First-principles data

## NiHg (R3̄m)
r2SCAN results
density: 13.50 g/cm³
energy above the lowest-energy combination of other phases: 350 meV atom⁻¹
E_coh: 2.20 eV atom⁻¹
D(E_F): 0.57 per eV per atom
experimental value: NiHg (AuCu (L1_0) type, P4/mmm): density 15.4 g/cm³ (X-ray density, X-ray diffraction)

## yttrium oxybromide (YOBr) (C2/m)
r2SCAN+D4 results
density: 4.42 g/cm³
energy above the lowest-energy combination of other phases: 43 meV atom⁻¹

## K₂AgTaS₄ (Fddd)
r2SCAN+rVV10 results
density: 3.81 g/cm³
energy above the lowest-energy combination of other phases: -4 meV atom⁻¹
E_coh: 4.39 eV atom⁻¹

## NaZnSb (P4/nmm)
r2SCAN results
density: 4.80 g/cm³
energy above the lowest-energy combination of other phases: 9 meV atom⁻¹
E_coh: 2.11 eV atom⁻¹

## KMgAs (P4/nmm)
r2SCAN results
density: 2.87 g/cm³
energy above the lowest-energy combination of other phases: -123 meV atom⁻¹
E_coh: 2.66 eV atom⁻¹

## FeBi₂ (I4/mcm), no spin
r2SCAN results
density: 12.19 g/cm³
E_coh: 2.35 eV atom⁻¹
D(E_F): 0.914 per eV per atom

## RbLuTe₂ (R3̄m)
r2SCAN+rVV10 results
density: 5.99 g/cm³
energy above the lowest-energy combination of other phases: -124 meV atom⁻¹
E_coh: 4.15 eV atom⁻¹

## La3In (P63/mmc)
PBE results
density: 6.70 g/cm³
energy above the lowest-energy combination of other phases: 10 meV atom⁻¹
E_coh: 4.05 eV atom⁻¹
D(E_F): 1.61 per eV per atom

## Sr₂YSbO₆ (Fm3̄m)
r2SCAN results
density: 5.58 g/cm³
energy above the lowest-energy combination of other phases: 48 meV atom⁻¹
E_coh: 5.63 eV atom⁻¹

## YCuSe2 (R3m)
r2SCAN results
density: 5.40 g/cm³
energy above the lowest-energy combination of other phases: 60 meV atom⁻¹
E_coh: 4.64 eV atom⁻¹
experimental value: YCuSe2 (trigonal, P-3): density 5.57 g/cm³ (X-ray)

## monoclinic NaSbS2 (C2/c)
r2SCAN+rVV10 results
density: 3.67 g/cm³
energy above the lowest-energy combination of other phases: -59 meV atom⁻¹
E_coh: 3.33 eV atom⁻¹
experimental value: NaSbS2 (β, NaCl type, high-temperature modification, Fm-3m): density 3.6 g/cm³ (X-ray density)

## scheelite-type barium molybdate (I4₁/a)
r2SCAN results
density: 4.91 g/cm³
energy above the lowest-energy combination of other phases: -116 meV atom⁻¹
E_coh: 5.93 eV atom⁻¹
experimental value: density 5.01 g/cm³ (tetragonal, 298 K)

## rubidium hexafluorogermanate (Rb₂GeF₆) (P3̄m1)
r2SCAN+rVV10 results
density: 4.38 g/cm³
energy above the lowest-energy combination of other phases: -69 meV atom⁻¹
E_coh: 4.28 eV atom⁻¹

## Ir2CdB2 (I4/mmm)
r2SCAN results
density: 13.87 g/cm³
E_coh: 5.76 eV atom⁻¹
D(E_F): 0.224 per eV per atom